Calculated properties

Within r2SCAN, Hf2O8TiV (Pm, No. 6) is found to have a highest spin moment of any atom of 0.982 μB.
Within PBE, the (11-20) surface of TiSiC2 (P3m1) (9.7 Å film) is found to have a calculated smallest direct gap of 0.947 eV.
Within PBEsol, the (11-20) facet of L11 CuNi (film thickness 4.9 Å) is found to have an electronic density of states near the Fermi level (within about 0.2 eV) of 1.210 states/eV per atom, a near-EF spin polarization of -62.89 % and a highest spin moment of any atom of 0.443 μB.
Within PBEsol, the (110) facet of InP (film thickness 8.4 Å) is found to have an electron affinity of 4.17 eV. Measurements on it find an electron affinity of 4.38 eV (single crystal, (110) face, photoelectric threshold minus gap).
Within WC, the (100) facet of Al2GaP3 (Imm2, No. 44) (film thickness 7.7 Å) (remark: doubtful: it includes the strain energy of another functional's geometry) is found to have a surface formation energy of 0.94 J m-2.
The (110) facet of ordered Sc0.25In0.25Al0.5N (Imma, No. 74) (film thickness 10.8 Å) was studied in PBEsol, where its surface formation energy equals 1.09 J m-2.
Within PBE, Mn substituting for Si (next to 4 Si) in Si5C3 (P-43m) (1 in 20) (remark: doubtful: the moment doesn't fit the electron count, so bands are partly filled on this k-mesh) is found to have a calculated ε(lowest unoccupied) − ε(highest occupied) of 0.000 eV.
Within r2SCAN, the (001) facet of FeSi-type RuSi (P2_13, No. 198) (film thickness 4.7 Å) is found to have an electron work function of 4.54 eV.
A neutral vacancy on the selenium sublattice in NiSeTe (P3m1, No. 156) (supercell size: 27 atoms, reference: pure elements) was studied in r2SCAN+D3(BJ), where its E_form equals 1.28 eV.
Within PBE, a neutral vacancy on the titanium sublattice (8-fold site) in Ge3Ti5 (P6_3/mcm, No. 193) (32-atom simulation cell) is found to have an electronic density of states near the Fermi level (within about 0.4 eV) of 0.750 states/eV per atom.
A neutral S-on-W antisite in WMoS2Te2 (P-6m2) (24-atom cell) was studied in PBE+D3(BJ), where its mean outward relaxation of the nearest neighbours around the defect equals 0.059 Å and its maximum displacement of a host atom from its unrelaxed position equals 0.082 Å.
A neutral In vacancy in InAl3N4 (P3m1) (32-atom cell) was studied in PBEsol (remark: doubtful: the moment doesn't fit the electron count, so bands are partly filled on this k-mesh), where its total spin magnetic moment of the cell equals 1.998 μB and its highest spin moment of any atom equals 0.351 μB.
Within r2SCAN, a neutral Cr-on-Cu antisite in CuCrS2 (R3m) (28-atom cell) is found to have a calculated ε(lowest unoccupied) − ε(highest occupied) of 0.104 eV.
Sb2Se3 (Pnma, No. 62) was studied in PBE+D3(BJ), where its hole effective mass mh* harmonically averaged over directions equals 0.415 m0.
Ti2NbVSi8 (C222) was studied in PBEsol, where its electronic density of states near the Fermi level (within about 0.4 eV) equals 0.319 states/eV per atom and its mixing enthalpy with respect to F222 TiVSi4 and F222 TiNbSi4 equals 1.682 meV/atom.
Within SCAN, a sheet of Ge2TeSe is found to have an electron affinity of 3.43 eV.
Within PBEsol, B2ScV (Pmn2_1, No. 31) is found to have a unit-cell edge length a of 3.055 Å, a lattice parameter b of 6.231 Å, a lattice parameter c of 4.504 Å, a crystal density of 4.551 g cm⁻³, an average nearest-neighbor distance of 2.063 Å and a shortest interatomic distance d_min of 1.801 Å.
Within PBEsol, a boron substitutional on carbon in C2Cs2Pd (P-3m1, No. 164) (sublattice concentration 1/12) (remark: doubtful: it includes the strain energy of another functional's geometry) is found to have an energy of substitution of 1.36 eV.
Within PBEsol, the (100) surface of Ag2CoSn (P4/nmm) (8.2 Å film) is found to have a surface formation energy of 1.32 J m-2.
Within PBE, Cs2F6PbSn (P4/mmm, No. 123) (remark: doubtful: it includes the strain energy of another functional's geometry) is found to have a mixing enthalpy with respect to Pm-3m CsPbF3 and Pm-3m CsSnF3 of 0.561 meV/atom.
CN4Nb3Ta2 (I4/mmm, No. 139) was studied in PET-OMat-S (machine-learned potential) (remark: without LO-TO splitting), where its ω_max(Γ) equals 680 cm-1.
Ni (Fm-3m) was studied in LDA, where its magnetization M equals 0.62 μB/atom. Experimentally, it has a saturation moment per atom of 0.6 μB (fcc).
Within MACE-MPA-0 (machine-learned potential), a neutral germanium antisite on the sulfur site in Ge3SSeTe (P3m1, No. 156) (supercell size: 24 atoms, reference: pure elements) is found to have an E_form of 1.01 eV.
AlCdGaS4 (C2, No. 5) was studied in SevenNet-0 (machine-learned potential), where its mixing enthalpy with respect to I-4 CdGa2S4 and I-4 CdAl2S4 equals 0.654 meV/atom.
An atomically thin sheet of OPb (P4/nmm, No. 129) (N = 3 layers) was studied in HSE06@PBE, where its electron affinity equals 2.44 eV.
ordered BaZr0.25Ti0.75O3 (Im-3m, No. 229) was studied in PBEsol, where its V/N equals 13.0 A^3/atom.
Al6AsP2Sb3 (P31m, No. 157) was studied in PBE, where its V/N equals 25.7 A^3/atom.
PdAu (P4/nmm) was studied in EAM (force field), where its V/N equals 15.9 A^3/atom.
Within PBE, TaNbP2 (Imm2) is found to have a unit-cell edge length a of 3.336 Å, a lattice parameter b of 3.340 Å and a lattice parameter c of 34.33 Å.
Within PBE, the (10-10) facet of AlN (film thickness 8.1 Å) is found to have an electron affinity of 3.04 eV. When AlN (wurtzite, P63mc) is measured, the electron affinity is 1.9 eV (298 K).
LaPbSn2 (P4/mmm, No. 123) was studied in PBE, where its electronic density of states near the Fermi level (within about 0.4 eV) equals 0.578 states/eV per atom, its G_Hill equals 24.58 GPa, its E_Hill equals 63.63 GPa, its highest Γ-point phonon frequency of the simulation cell equals 129.2 cm-1, its mixing enthalpy with respect to Pm-3m LaPb3 and Pm-3m LaSn3 equals 6.314 meV/atom and its Poisson's ratio (Voigt–Reuss–Hill average) equals 0.295.
Within LDA, the (11-20) facet of C2TaY (R-3m, No. 166) (film thickness 8.1 Å) is found to have a calculated band gap Eg of 0.00 eV.